Calculated properties

Compound & Symmetry & System & Theory & Result \\
\hline
ZrMoNi2Si4 & P4mm & - & PET-OMat-S (machine-learned potential) & formation energy -0.54 eV/atom \\
FeCo2PtN & P4/mmm & (001) plane strained biaxially by -1% & TPSS & density of states within about 0.2 eV of the Fermi level 0.613 states/eV per atom; spin polarisation near the Fermi level -62.29 %; largest spin moment on one atom 2.592 μB \\